Computed values

tetragonal In₃ZnMg₄ (No. 123) by r2SCAN meta-GGA => resistivity times mean free path along worst axis 9.82 ×10⁻¹⁶ Ω m²
rhombohedral Fe₃Hf₂Ge (No. 166) by r2SCAN meta-GGA => states at the Fermi level 0.39 per eV per atom
triclinic C₁₆H₂₈CuN₂O₁₀S₄ (No. 2) by r2SCAN+rVV10 shifted to the HSE06 gap => refractive index at 589 nm (at 30° from c) 1.64, refractive index at 589 nm (at 53° from b) 1.81, refractive index at 589 nm (at 30° from a) 2.05
tetragonal AlGaCr (No. 131) by r2SCAN meta-GGA => plasma frequency 2.79 eV, rms Fermi velocity 3.14 ×10⁵ m/s, resistivity times mean free path 22.9 ×10⁻¹⁶ Ω m², lowest plasma frequency 2.20 eV, highest plasma frequency 3.04 eV, resistivity times mean free path along best axis 20.7 ×10⁻¹⁶ Ω m²